Formula & Space group & Theory & Remark & Highest zone-center phonon frequency [cm⁻¹] \\
\hline
Pb$_{2}$Si$_{3}$Sn$_{3}$ & Amm2, orthorhombic & DFT (PBEsol) & without LO-TO splitting & 384 \\
MnPbO3 & R-3 & DFT (r2SCAN) & without LO-TO splitting & 693 \\